Computed values

1. AgPN2 (space group I-4m2): r²SCAN+rVV10 computed least direct gap 1.77 eV
2. NaAlSe2 (space group I4/mcm): DFT-HSE06 computed least direct gap 3.51 eV
3. Cs3Sc2Br9 (space group P-3m1): DFT-HSE06 computed least direct gap 4.23 eV
4. 2H-NaTaS2: DFT-r2SCAN computed least direct gap 1.59 eV
5. LiCuO (space group I4/mmm): DFT-HSE06 computed least direct gap 2.99 eV
6. Cs2HgFe(CN)6 (space group Fm-3m): r²SCAN+rVV10 computed least direct gap 4.14 eV
7. BiAu3I6 (space group R3): DFT-HSE06 computed least direct gap 2.77 eV
8. Tl2HfSe3 (space group P21/m): DFT-HSE06 computed least direct gap 1.10 eV
9. NbOBr2 (space group C2): HSE06+D3 computed least direct gap 2.01 eV, density 5.07 g/cm³, energy above competing phases -41 meV/atom
10. TlSb2O6 (space group P-31m): DFT-r2SCAN computed least direct gap 1.40 eV
11. Cu2ZnCl4 (space group I-4): DFT-HSE06 computed least direct gap 3.21 eV
12. Ta2Nb2O5F10 (space group Imm2): r²SCAN+rVV10 computed least direct gap 2.57 eV
13. RbLaO2 (space group P6_3/mmc): DFT-PBE computed least direct gap 3.68 eV
14. MgHgSiS4 (space group I-4): DFT-HSE06 computed least direct gap 3.66 eV
15. CuPS4 (space group C2/c): DFT-HSE06 computed least direct gap 1.80 eV
16. CaHgO2 (space group R-3m): DFT-HSE06 computed least direct gap 4.31 eV, density 6.48 g/cm³, energy above competing phases -129 meV/atom
17. Sr2PtO (space group R-3m): DFT-HSE06 computed least direct gap 1.28 eV, density 7.18 g/cm³, energy above competing phases 248 meV/atom
18. rock-salt caesium fluoride: DFT-r2SCAN computed least direct gap 6.22 eV
19. lithium hexafluorostannate (Li2SnF6) (space group P-31m): DFT-PBE computed least direct gap 5.12 eV
20. Sr2ThO4 (space group Pbam): DFT-r2SCAN computed least direct gap 4.03 eV
21. sodium lanthanum double tungstate (NaLaW2O8) (space group I-4): DFT-HSE06 computed least direct gap 5.77 eV; vs experiment: NaLaW2O8 (I41/a): optical gap 4.07 eV (powder, UV absorption spectroscopy)
22. sodium manganate(VII) (NaMnO4) (space group Cmcm): DFT-PBE computed least direct gap 1.97 eV
23. TlLaSe2 (space group I4_1/amd): HSEsol computed least direct gap 1.84 eV, density 6.93 g/cm³, energy above competing phases 63 meV/atom
24. CsLi2Cl3 (space group P-4m2): DFT-HSE06 computed least direct gap 7.01 eV